Simulation summary

Formula & Case & Functional & Remark & Layer-resolved ECoN averaged over both slab faces, cation layer 1 from the surface & Layer-resolved ECoN averaged over both slab faces, cation layer 2 from the surface & Layer-resolved ECoN averaged over both slab faces, cation layer 3 from the surface & Layer-resolved ECoN averaged over both slab faces, cation layer 4 from the surface \\
\hline
Pca2_1 HfO$_{2}$ (110) slab in vacuum (8 cation layers) & polar axis [001], H$_{2}$O-covered surfaces (1 H$_{2}$O/36 Å² each) & r2SCAN+rVV10 & not checked against measurements & 5.9 & 6.6 & 6.8 & 6.8 \\
Pca2_1 Hf$_{0.5}$Zr$_{0.5}$O$_{2}$ (110) slab in vacuum (8 cation layers) & polarization along the c axis, alternating Hf/Zr layers, coverage of 1 NH$_{3}$ per 37 Å² on each surface & r2SCAN+rVV10 & not checked against measurements & 5.9 & 6.3 & 6.8 & 6.8 \\